According to DFT (r2SCAN), monoclinic Zr5MgP6 in No. 12 has a rigidity modulus of 77.3 GPa, a Young's modulus E of 193 GPa, a lateral contraction ratio ν of 0.25, a mass density of 4.96 g/cc, a bulk modulus of 128 GPa and a universal anisotropy factor AU of 0.92.
At the DFT (r2SCAN) level, monoclinic MoTiAs4 in No. 8 shows an imaginary part of the interband dielectric function at 3 eV of 22 and an imaginary part of the interband dielectric function at 5 eV of 16.
According to r2SCAN + spin-orbit coupling, monoclinic CH3KO4S in No. 14 has a magnitude of the valence-band spin splitting of 0.00 meV, a VB spin-splitting coefficient α of 0.00 eV Å, a spin-orbit-induced spin splitting in the conduction band of 0.00 meV and a linear spin-splitting coefficient of the conduction band of 0.00 eV Å.
At the hybrid DFT (HSE06) level, rhombohedral Pt2S3 in No. 166 shows a calculated Eg^SOC of 0.00 eV.